Calculations on the reaction O-H* + HfCp(NMe2)3 → O-Hf(C5H5)(NMe2)2* + HNMe2 (HfCp(NMe2)3 = (cyclopentadienyl)tris(dimethylamido)hafnium) at a full inhibitor layer of 1,2,4-triazole (bound by triazole + OH* → C2H2N3* + H2O; 3.4 per nm²), less one molecule per cell, on amorphous SiO2 with 4.1 OH per nm² (1.45 nm² cell, gas at 10 Pa) with transition-state theory on ωB97M-V//r²SCAN+rVV10 (remark: not checked against measurements; from a constrained structure, not a true saddle; one patch of a glass that a learned potential made; the slab has a lower form; with estimated vibrations) yield an activation energy for reaction out of the adsorbed state from the Arrhenius equation at 250 °C of 0.33 eV, a log10 of the surface reaction rate constant relative to the adsorbed state, k in s⁻¹, T = 250 °C of 7.1, a log10 of the back-reaction rate constant in s⁻¹ at 250 °C of 0.8 and a log10 γ (γ = reaction probability per collision) at 250 °C of -3.1. With transition-state theory on r²SCAN+rVV10, we obtain for the reaction [C6H4N3]* + Mo(CO)6 → [C6H4N3]Mo(CO)5* + CO at a full inhibitor layer of benzotriazole (bound by benzotriazole + OH* → C6H4N3* + H2O; 3.6 per nm²), less one molecule per cell, on amorphous Al2O3 surface with an OH density of 7.2 nm⁻² (at a gas pressure of 10 Pa, in a 1.11 nm² simulation cell) (remark: not checked against measurements; an unconfirmed saddle; one patch of a glass that a learned potential made; the slab has a lower form; with estimated vibrations) an activation energy for reaction out of the adsorbed state from the Arrhenius equation at 250 °C of 1.39 eV, a log10 of the pre-exponential factor for the reaction from the adsorbed state in s⁻¹ at 250 °C of 12.4, a log10 of the surface reaction rate constant relative to the adsorbed state, k in s⁻¹, T = 250 °C of -1.1, a log10 of the back-reaction rate constant in s⁻¹ at 250 °C of 4.7 and a log10 γ (γ = reaction probability per collision) at 250 °C of -11.6.